At the PBEsol level, a Cl–Cl defect pair (Cl_Se–Cl_Se) in 2H-tungsten diselenide [P6₃/mmc] (2H polytype, at the measured lattice, charge -1, C2v but nearly D3h symmetry, local vibrational mode: the only one, in a phonon gap) (remark: its lab check passed, but had no case like this) shows a harmonic frequency ω of 157 cm-1.

At the r2SCAN molecular dynamics level, the recoil ejection of H2O from the surface of siloxane-reconstructed bare α-quartz SiO₂(0001) after addition of HF at 7.0 nm⁻² (E_recoil = 0.8502 eV applied to H₂O as a whole along the outward surface normal, no covalent bond to the surface, O 0.60 Å below the topmost atom, 1.44 nm² surface cell, 0 K, one trajectory) (remark: may be off, as the trajectory didn't conserve energy well) shows an upward displacement of the H₂O after 17.8 fs of 0.52 Å, an upward displacement of the H₂O after 37.3 fs of 1.03 Å, an upward displacement of the H₂O after 59.8 fs of 1.53 Å and an upward displacement of the H₂O after 85.3 fs of 2.01 Å.

At the r2SCAN with semicore states level, an O atom (bonded to 1 In and 2 Zn at 1.89 to 2.13 Å) in amorphous In-Ga-Zn-O (In:Ga:Zn = 1:1:2) (quenched structure 8, no defects) (remark: such values missed their lab check; a learned potential made the glass) shows a ¹⁷O C_Q of -2.78 MHz.

At the HSE06-D3(BJ)//r2SCAN+rVV10 level, the etch step CF3I(g) → CF3 (near the surface, with no covalent bond to it) + I (on 2 Ni) (CF3I breaking its C-I bond) on bare NiO(100) (1.38 nm² cell) (remark: not checked against measurements; a structure isn't fully relaxed; no Hubbard U; the product is barely a minimum) shows a reverse barrier of 0.02 eV.

According to ωB97M-V/SMD//B3LYP-D4, the aqueous cleavage of the Hf-N bond of HfF3-NH2 (a cluster model of the oxidised surface of a nitride of Hf) by OH⁻ (3 further explicit waters, etchant at 1 mol/L, hydrolysis) (remark: this method missed its lab check; the metal has fewer neighbors than in many solids, so may react far more easily than its film; the metal may hold too few waters; ωB97M-V's barriers on metals are below measured ones) has a Gibbs energy of activation at 25 °C taken as the largest increase from the reactants or any preceding minimum of 49.4 kJ/mol and a lg(k/s⁻¹) per bond from Eyring theory at 25 °C and c(etchant) = 1 mol/L of 4.1.

According to rev-vdW-DF2, atomic C coadsorbed with a pre-existing Si adlayer (14.5 atoms nm⁻²) on Si-terminated tetragonal WSi₂(112) (simulation cell of 1.24 nm² in the surface plane) (remark: this method missed its lab check on clean surfaces; the search may have missed a lower arrangement of the layer) has a formation energy with CH₄(g) and H₂(g) as reference states of 0.93 eV.

According to r2SCAN on HSE06 geometries, a F–H defect pair (F_O–Hᵢ) in α-quartz germanium dioxide [P3₁21] (charge +1, spin 1/2, about C1 symmetry, nucleus: F with 1 Ge at 1.72 Å, part of the defect, 3.08 Å from the atom with the most spin) (remark: this charge is never the stable one) has an atomic spin population (Voronoi partitioning) of 0.001 electrons.

At the r2SCAN + defect scattering theory level, one excess Mo atom in Mo₅Si₃ (pentamolybdenum trisilicide) [I4/mcm] (having replaced one Si by kick-out, that Si pushed off its site) (remark: not checked against measurements; less reliable, as a host atom has left its site) shows an orientationally averaged specific residual resistivity (dilute limit) of 113 μΩ cm per at.%, a residual resistivity increase per at.% of defects along [100], dilute limit of 104 μΩ cm per at.% and a c-axis residual resistivity per atomic percent in the dilute limit of 132 μΩ cm per at.%.

According to transition-state theory on r2SCAN+rVV10, the reaction Si-H + HBr → Si-Br + H2 of one molecule with one Si-H bond in Si₅₂N₅₆H₁₆ model of Si-rich a-SiN:H with 13% hydrogen content (at one 1.5 Å bond picked for a low transition state and for a low product, with the attacked Si bonded to 1 H, 2 N and 1 Si, and the leaving H to 1 Si) (remark: not checked against measurements; the glass is a bond-switching model; may be several orders of magnitude too high; no tunnelling or back reaction) has a decadic logarithm of the rate coefficient in s⁻¹ for a molecule in the site neighbouring the bond at 25 °C of 8.3 and a log10 of the reaction rate per bond in s⁻¹ at 25 °C, in equilibrium with the gas at 1 bar of 5.9.

According to PBEsol on r2SCAN+rVV10 geometries, a free-standing (111) film of 6 cation layers cut from monoclinic (P21/c) Hf0.5Zr0.5O2 (Hf and Zr in alternate planes, bare, doped with 2 Gd for Hf and 1 O vacancy per 49 Å² cell, dopants in the middle layers) (remark: not checked against measurements) has a dopant solution energy (bixbyite Gd₂O₃ consumed, monoclinic HfO₂ formed) of 0.632 eV per Gd and a magnitude of the doping-induced change in the vacuum-level step of 0.23 eV.

At the optB86b-vdW on r2SCAN geometries level, vacancy-mediated migration of Ta in Ni₂Si (dinickel silicide) [Pnma] (replacing nickel, paired with a nickel vacancy, b the shortest and c the longest axis) (remark: not checked against measurements; activation energies built on it missed their lab check) shows an E_m along [010] of 1.69 eV, an upper bound on the barrier to 3D long-range migration, E_m of 2.13 eV and an E_saddle,max (solute hops) − E_min (solute–vacancy pair) of 1.43 eV.

According to r2SCAN on r2SCAN+rVV10 geometries, a B atom (bonded to 3 Cl, and to O of the surface) of intact adsorbed BCl3 on pristine monoclinic ZrO₂(1̄11) (adsorption density 0.75 nm⁻²) has a B Bader charge (ground state) of 2.12 e, a Q_Bader of B (final state, incl. core-hole charge) of 1.11 e and a gain in QTAIM electron population of the adsorbate due to the core hole (exaggerates the charge transfer) of 0.48.

At the HSE06 level, a vanadium atom occupying a Si lattice site in β-silicon nitride (charge state +1) shows a V–N distance to the 3 nearest N neighbors of 1.79 Å, a k_stretch(V–N) for the 3 nearest N atoms of 20.6 eV/Å², a 4th shortest V–N interatomic distance of 1.80 Å and a spring constant along the line from vanadium to the 4th closest nitrogen atom of 19.0 eV/Å².

According to harmonic transition-state theory on r2SCAN+rVV10//rev-vdW-DF2, the surface reaction RuCl₂(CO)₃(ads) + Si(ads) → RuCl(CO)₃(ads) + SiCl(ads) on Ru(0001) (remark: the same calculation in rev-vdW-DF2 missed its lab check on barriers; a ligand is bound by another atom than usual; only an estimate, as no saddle converged; further bonds break past the saddle) has a lg(k_rev/s⁻¹) at 300 °C, site-normalised, unit coverages of 3.2.

At the HSE06 level, a Te–Zn defect pair (Te_As–Zn_Ga) in zinc-blende gallium arsenide (most stable geometry for each charge state) shows a minimum principal component of the elastic dipole tensor for q = 0 (positive = expansive) of 4.5 eV, an intermediate eigenvalue of the elastic dipole tensor in charge state 0 (positive for lattice expansion) of 5.4 eV and a largest principal value of the elastic dipole tensor in charge state 0 (positive for lattice expansion) of 5.4 eV.

According to r2SCAN+rVV10//rev-vdW-DF2, HCOOH(ads) → HCO(ads) + OH(ads) on Ir(111) at an acac precoverage of 1.9 nm⁻² (1.61 nm² cell, acac: acetylacetonate) (remark: the same calculation in rev-vdW-DF2 missed its lab check on clean surfaces' barriers; the clean surface's cell may differ in width) has a coverage-induced shift of the transition-state energy from its clean-surface value, both relative to the gas phase of -0.08 eV.

According to HISS, a Si dangling bond (backed by three Si) near the interface of HfO2 on Si(001) (0.6 Å into the Si from interface 1, the upper (001) face of Si against HfO2, total charge 0, reaction: Si• + HCl → Si-Cl + H) (remark: one path at one site in one model; the bonds that change differ from those named; not checked against measurements) has a reaction energy from isolated reactants to isolated products of 1.41 eV.

At the binary-encounter-Bethe (BEB) theory on G0W0 levels//ωB97X-D3(BJ) level, gaseous ReBr (name: rhenium monobromide) (remark: not checked against measurements; a ground state's spin is unsure) shows a Maxwellian EII rate coefficient at kT_e = 2 eV of 7e-16 m³/s, a Maxwellian EII rate coefficient at kT_e = 3 eV of 4.5e-15 m³/s, a Maxwellian EII rate coefficient at kT_e = 5 eV of 2.3e-14 m³/s and a Maxwellian EII rate coefficient at kT_e = 10 eV of 9.8e-14 m³/s.

At the r²SCAN level, a Zn atom (bonded to 4 O; 2.92 Å from the defect) at interstitial H (charge -1; as a hydroxyl; nearest metals Zn at 2.5 Å, Zn at 2.6 Å, Zn at 2.7 Å, Zn at 2.7 Å and In at 2.9 Å) in amorphous indium-zinc oxide (1:3 In:Zn) (remark: not checked against measurements; a learned potential made the glass; it may ionize in a larger cell; metals trap two of the electrons, and in HSE06 such forms are almost never as stable as charge +1; includes a lasting rearrangement of the glass; without the cell's charged background, about 0.2 eV higher per unit of positive charge; with the core hole its sign may differ) shows a ΔE_B(Zn 1s, initial state) with respect to the pristine-film Zn average of -0.13 eV and an initial-state Zn 1s core-level binding energy shift relative to the same atom in the defect-free structure of 0.18 eV.

At the RPBE//r2SCAN+rVV10 level, the reaction O(g) → O(surface) on diamond(100)-(2×1), with one H on each dimer atom, after adsorbing 7.9 O per nm² (lateral cell area of 1.01 nm²) (remark: r2SCAN+rVV10 missed its lab check on metals) shows a mean ΔE_rxn from zero up to this coverage of -4.31 eV.

At the LC-ωPBE-D3(BJ)/SMD//B3LYP-D4 level, the etch reaction of SiH(OH)₂-SiH₃ with NH₄⁺/F⁻ (silicon cluster model, Si-Si bond breaking, aqueous) (associative mechanism, not the lowest pathway located, 3 additional explicit waters, preformed etchant complex at 1 mol/L) (remark: this method missed its lab check) shows a Gibbs energy of activation at 25 °C taken as the largest increase from the reactants or any preceding minimum of 75.0 kJ/mol.

According to RPBE//rev-vdW-DF2, the dissociation of adsorbed NH₃ into adsorbed NH₂ and H on PF₃-precovered Mo(110) (3.6 PF₃ per nm²) (simulation cell of 1.12 nm² in the surface plane) has a transition-state energy relative to the adsorbed reactant of 0.95 eV, a reverse reaction barrier with respect to separately adsorbed products of 1.62 eV and a coverage-induced shift of the transition-state energy from its clean-surface value, both relative to the gas phase of -0.16 eV.

According to r²SCAN, an extra Rh atom in amorphous As2Se3 (Fermi level at mid-gap) (remark: this method missed its lab check; a learned potential made the glass; no lower charge was tried; the guest binds to a flaw of the glass in some cells) has an equilibrium charge state of -1 e.

According to LAK on r2SCAN geometries, a Ga atom (bonded to 4 O; 3.30 Å from the defect) at an O vacancy (charge +2; the missing O was bonded to 3 Ga; nearest metals Ga at 1.9 Å, Ga at 2.1 Å, Ga at 2.4 Å, Ga at 3.3 Å and Ga at 3.3 Å) in amorphous In-Ga-Zn-O (In:Ga:Zn = 1:3:2) (remark: such values missed their lab check; a learned potential made the glass; includes a lasting rearrangement of the glass; the sign means little, as η is near 1) has a C_Q (e²qQ/h) of ⁷¹Ga of -21.5 MHz.

At the ωB97M-V/C-PCM//B3LYP-D4 level, Nb–N bond cleavage in NbO(OH)₂-NHNbO(OH)₂ (a cluster model of an oxidized niobium nitride surface) by HF in aqueous solution (3 additional explicit waters, etchant concentration 1 mol/L, via initial coordination of the entering group to the metal) (remark: this method missed its lab check; includes the metal's uptake of water; the metal may hold too few waters; forms with a further bridge, which can be much lower, were left out) shows a ΔG(separated reactants → reactant complex) at 25 °C of -74.3 kJ/mol, a Gibbs free energy of the first transition state (Nb-F bond formation) relative to the separated reactants at 25 °C of -77.3 kJ/mol, a ΔG(INT1) at 25 °C relative to separated reactants (scissile bond intact, incoming non-water ligand coordinated to the metal) of -80.3 kJ/mol, a relative Gibbs energy ΔG of INT2 (bond uncleaved, incoming non-water group bound to the metal, 25 °C, separated reactants as zero) of -132.7 kJ/mol, a Gibbs energy of the third activated complex (breaking of the Nb-N bond and transfer of H) minus that of the separated reactants at 25 °C of -106.3 kJ/mol and a relative Gibbs energy of the post-reaction complex (25 °C, separated reactants as zero) of -176.5 kJ/mol.

According to r2SCAN ΔSCF on r2SCAN+rVV10 geometries, an Al atom (bonded to 3 N, and to O of the surface) of intact adsorbed Al(NMe2)3 on Si(100)-(2×1), with one OH and one H on each dimer, and every OH on the same side of the row (coverage 0.85 per nm²) (remark: not checked against measurements; the surface is metastable, as it has a lower form; at best metastable, as a reacted form is lower) has a core-level Al 2p3/2 binding-energy shift (relative to Al bonded to 3 N in gaseous Al(NMe2)3) of -1.19 eV, an initial-state part of the Al 2p3/2 shift (relative to Al bonded to 3 N in gaseous Al(NMe2)3) of -0.09 eV and a final-state (screening) part of the Al 2p3/2 shift (relative to Al bonded to 3 N in gaseous Al(NMe2)3) of -1.10 eV.

At the RPBE at r2SCAN's lattice level, a H–H defect pair (Hᵢ–Hᵢ) in rhombohedral lanthanum aluminate [R3̄c] (charge 0, Ci symmetry, local vibrational mode: the highest of 5, mainly a stretch of H-H) shows a harmonic frequency ω of 3872 cm-1.

At the PBEsol on rescaled r2SCAN geometries level, a suspended (100)-oriented film, 0.88 nm in thickness, of TaN (tantalum nitride) [Fm3̄m] (conduction along [001] at 300 K, 4 atomic planes thick) (remark: not checked against measurements) shows a width-normalized ballistic conductance of 14.5 G₀/nm, a Sharvin conductance per unit cross section G_Sh/A of 1.29 ×10¹⁵ S/m², a per-area ballistic conductance ratio (G/A)/(G/A)_bulk of 0.858 and a CRTA conductivity divided by the bulk value at identical τ of 0.795.

At the HSE06 on r2SCAN+rVV10 geometries level, Hf₀.₅Zr₀.₅O₂:Sn (Pca2₁, Sn on 6.25% of cation sites) ((111) film with ε_xx = ε_yy = +2% in the film plane, one Hf₁₅Zr₁₅Sn₂O₆₄ SQS supercell, homogeneous reversal, former spacer layers carrying the polarization afterwards and former polar layers acting as spacers) (remark: another path to the same state is lower) shows a calculated band gap (at the transition state) of 5.89 eV.

According to rev-vdW-DF2, Mo(CO)₆ on Si-terminated tetragonal MoSi₂(112) with 6.1 preadsorbed Cl atoms per nm² (simulation cell of 1.65 nm² in the surface plane) (remark: the surface itself rearranges; the search may have missed a lower arrangement of the layer; may include a further rebuilding of the surface) has a maximum Mo-C bond length within the adsorbate of 2.06 Å and a r(C–O) within the adsorbate of 1.15 Å.

At the DLPNO-CCSD(T)/CBS//B3LYP-D4 plus ωB97M-V/SMD solvation level, the Si(CH₂OH)(OH)₂-OSiH₃ + F⁻ Si-O bond-cleavage step in water, on a cluster model of a low-κ film or silane monolayer (3 additional explicit water molecules, 1 M etchant, associative mechanism) (remark: this method missed its lab check) shows a ΔG(separated reactants → reactant complex) at 25 °C of 20.0 kJ/mol, a Gibbs free energy of the first transition state (Si-F bond formation) relative to the separated reactants at 25 °C of 39.4 kJ/mol, a G_rel of the intermediate (adduct, 25 °C, separated reactants as reference) of 20.1 kJ/mol, a free energy of the second transition state (Si–O bond breaking) relative to the isolated reactants at 25 °C of 56.5 kJ/mol and a relative Gibbs energy of the post-reaction complex (25 °C, separated reactants as zero) of 34.4 kJ/mol.

At the r²SCAN level, a Ga atom (bonded to 4 O; 3.29 Å from the defect) at an O vacancy (charge +2; the missing O was bonded to 2 Ga and 1 Zn; nearest metals Zn at 2.3 Å, Ga at 2.9 Å, Ga at 2.9 Å, Zn at 3.0 Å and Zn at 3.2 Å) in amorphous gallium-zinc oxide (1:5 Ga:Zn) (remark: not checked against measurements; a learned potential made the glass; includes a lasting rearrangement of the glass; without the cell's charged background, about 0.2 eV higher per unit of positive charge; with the core hole its sign may differ) shows a ΔE_B(Ga 1s, initial state) with respect to the pristine-film Ga average of 0.22 eV and an initial-state Ga 1s core-level binding energy shift relative to the same atom in the defect-free structure of 0.20 eV.